Simulation summary

r2SCAN+rVV10 gives a shorted capacitor of polar (Pca21) Hf0.5Zr0.5O2 (001) between Ti-ended TiN(111) electrodes (8 cation planes thick, ordered alloy, rock-salt TiN strained to fit the film, abrupt single-domain model, polarization counted from cubic fluorite, with 1/2 O removed and 1/2 F added for each outermost cation at its top interface, polarized toward the top interface, at the interface that the polarization points away from) (remark: not checked against measurements) an interlayer spacing between the last cation layer of the film and the first electrode layer of 2.78 angstrom, an intralayer buckling of the electrode's 1st layer of 0.16 angstrom, a net Bader charge on the half of the electrode adjacent to the interface of 6.12 e/nm², an average net Bader charge of the outermost O in the film of -1.40 e and a maximum height of the film's O atoms above its outermost cation plane of 1.67 angstrom.